First-principles data

single Cu adatom on the W(110) surface whose outermost layer is one-quarter Zn / transition-state theory on PBEsol with r2SCAN+rVV10's prefactor (remark: not checked against measurements; the added element's arrangement is assumed; the prefactor is assumed, and may be tenfold off) / rate per path of exchange with a surface atom (25 °C) 7.0 s⁻¹ / rate per path of exchange with a surface atom (100 °C) 1300 s⁻¹ / rate per path of exchange with a surface atom (250 °C) 520000 s⁻¹ / rate per path of exchange with a surface atom (400 °C) 1.4e+07 s⁻¹
single copper adatom on a pseudomorphic cobalt monolayer on copper (100) / transition-state theory on PBEsol (remark: not checked against measurements; the added element's arrangement is assumed; the prefactor is assumed, and may be tenfold off) / rate per path of exchange with a surface atom (25 °C) 3e+06 s⁻¹ / rate per path of exchange with a surface atom (100 °C) 5e+07 s⁻¹ / rate per path of exchange with a surface atom (250 °C) 1.2e+09 s⁻¹ / rate per path of exchange with a surface atom (400 °C) 7.2e+09 s⁻¹
single copper adatom on one pseudomorphic layer of Cu on Ta(110) / transition-state theory on RPBE (remark: not checked against measurements; the adatom is metastable, as it's lower once it enters or rearranges the surface; the adatom is partly embedded, or the surface buckles under it; the added element's arrangement is assumed; the prefactor is assumed, and may be tenfold off; only a scale, as the barrier is under 3 kT) / rate per path of exchange with a surface atom (25 °C) 2.4e+12 s⁻¹ / rate per path of exchange with a surface atom (100 °C) 3.7e+12 s⁻¹ / rate per path of exchange with a surface atom (250 °C) 6.4e+12 s⁻¹ / rate per path of exchange with a surface atom (400 °C) 9.3e+12 s⁻¹
a single Mo adatom on Mo(110) with Mn in a quarter of its top layer / transition-state theory on PBEsol (remark: not checked against measurements; the added element's arrangement is assumed; the prefactor is assumed, and may be tenfold off) / rate per path of exchange with a surface atom (25 °C) 4.8e-10 s⁻¹ / rate per path of exchange with a surface atom (100 °C) 1.1e-05 s⁻¹ / rate per path of exchange with a surface atom (250 °C) 1.0 s⁻¹ / rate per path of exchange with a surface atom (400 °C) 570 s⁻¹
Ru/Ir(100) (single adatom) / transition-state theory on RPBE with r2SCAN+rVV10's prefactor (remark: the same calculation in r2SCAN+rVV10 missed its lab check on barriers; the prefactor is assumed, and may be tenfold off) / rate per path of exchange with a surface atom (25 °C) 0.94 s⁻¹ / rate per path of exchange with a surface atom (100 °C) 310 s⁻¹ / rate per path of exchange with a surface atom (250 °C) 220000 s⁻¹ / rate per path of exchange with a surface atom (400 °C) 8.7e+06 s⁻¹
single Ru adatom on a pseudomorphic Cu bilayer on Ru(0001) / transition-state theory on PBEsol (remark: not checked against measurements; the adatom is metastable, as it's lower once it enters or rearranges the surface; the added element's arrangement is assumed; the prefactor is assumed, and may be tenfold off) / rate per path of exchange with a surface atom (25 °C) 4e+09 s⁻¹ / rate per path of exchange with a surface atom (100 °C) 2.2e+10 s⁻¹ / rate per path of exchange with a surface atom (250 °C) 1.6e+11 s⁻¹ / rate per path of exchange with a surface atom (400 °C) 5.4e+11 s⁻¹